Cs2K2Na4TeSe3 (space group Pm) was studied in GW (G0W0 from PBEsol), where its calculated band gap equals 3.13 eV.
TaPd (space group P4/mmm) was studied in HSE06 hybrid DFT, where its calculated band gap equals 0.00 eV.
HfTiNb2Co2Si4 (space group Cm) was studied in HSE06 hybrid DFT, where its volume equals 14.1 Å³ per atom.
Within HSE06+D3(BJ), a neutral S vacancy defect (Vac_S) (next to 1 Ta and 2 Ti) in TiSnTaS6 (space group Cm) (supercell size: 27 atoms, reference: pure elements) (remark: doubtful: it includes the strain energy of another functional's geometry) is found to have a formation energy of 3.03 eV.
Within DFT (PBEsol), a neutral native S interstitial (S_i) in Nb2CuCS2 (space group P3m1) (calculated in a cell of 24 atoms) is found to have a density of states within about 0.4 eV of the Fermi level of 0.269 states/eV per atom.
The (010) face of ScGaN2 (space group C2/m) (thickness t = 7.7 Å) was studied in HSE12s (remark: doubtful: the cell's symmetry or starting geometry may have kept it from a lower structure), where its ionization potential equals 4.59 eV.
MgCdCuZn3O6 (space group P3) was studied in AM05, where its calculated band gap equals 0.00 eV.
The (100) face of Nb2Au (space group P4/nmm) (thickness t = 5.0 Å) was studied in r²SCAN+rVV10, where its work function equals 3.90 eV.
Within HSE12, a sheet of BSe (space group R-3m) (4 layers) is found to have an electron affinity of 2.52 eV.
Within PET-MAD-S 1.6+D3(BJ) (machine-learned potential), a neutral Se vacancy defect (Vac_Se) in Fr4TiSe4 (space group I-42m) (supercell size: 36 atoms, reference: pure elements) is found to have a formation energy of 4.10 eV.
The (010) face of double perovskite Sr2ScSbO6 (space group P21/c) (thickness t = 11.4 Å) was studied in MS1, where its calculated smallest direct gap equals 2.810 eV.
NaNiAsO4 (space group R-3) was studied in HSE06 hybrid DFT, where its lattice constant a equals 4.961 Å and its lattice constant c equals 26.45 Å. Experiment gives NaNiAsO4 (R-3) a = 4.955, c = 26.47 Å.
Ti2TaCu6 (space group P6/mmm) was studied in r²SCAN+SOC (remark: doubtful: it includes the strain energy of another functional's geometry), where its formation energy equals -0.07 eV per atom.
A substitutional La atom (La_W) (12-fold site) in beta-W (6.25% La substitution) was studied in HSE06 hybrid DFT, where its density of states within about 0.4 eV of the Fermi level equals 0.542 states/eV per atom.
Within DFT (PBEsol), InGa4NAs4 (space group R3m) (remark: without LO-TO splitting) is found to have a highest zone-center phonon frequency of 562 cm⁻¹.
A neutral Pd vacancy (site 4 of 5) in WPd12In3 (space group P4/mmm) (32-atom cell) was studied in r2SCAN meta-GGA, where its density of states within about 0.4 eV of the Fermi level equals 0.490 states/eV per atom.
Within HSE06 hybrid DFT, a substitutional Y atom (Y_Cr) in alpha-Cr (1 of 32 replaced) is found to have a density of states within about 0.4 eV of the Fermi level of 0.436 states/eV per atom.
Within r2SCAN meta-GGA, the (110) face of WPd3Cu2 (space group P4/mmm) (thickness t = 3.9 Å) is found to have a density of states within about 0.2 eV of the Fermi level of 0.651 states/eV per atom.
Within r2SCAN meta-GGA, LaRhNP (space group P4/nmm) is found to have a lattice constant a of 3.919 Å, a lattice constant c of 8.216 Å, a density of 7.546 g/cm³, a mean distance to the nearest neighbour of 2.046 Å and a shortest distance between two atoms of 1.681 Å.
A Pb-on-Ga substitution (Pb_Ga) in CaYRhGa (space group Amm2) (25% Pb substitution) was studied in rVV10, where its density of states within about 0.4 eV of the Fermi level equals 0.712 states/eV per atom.
Y2HoCs3Se6 (space group C2/m) was studied in HSE06 hybrid DFT (remark: doubtful), where its calculated band gap equals 2.59 eV.
The (101) surface of Nb2WSi2 (space group P4/mbm) (9.3 Å film) was studied in HSE06 hybrid DFT (remark: doubtful: it includes the strain energy of another functional's geometry), where its surface energy equals 2.63 J/m².
Within r²SCAN+D3(BJ), InGa3S4 (space group Cm) is found to have a density of 4.137 g/cm³, a mean distance to the nearest neighbour of 2.352 Å, a lattice constant a of 15.84 Å, a lattice constant b of 3.647 Å, a lattice constant c of 6.342 Å and a β of the conventional cell of 97.84 °.
Within DFT-LDA, the (11-20) face of Y3ScC2Se2 (space group P3m1) (thickness t = 3.7 Å) is found to have an electron affinity of 2.73 eV.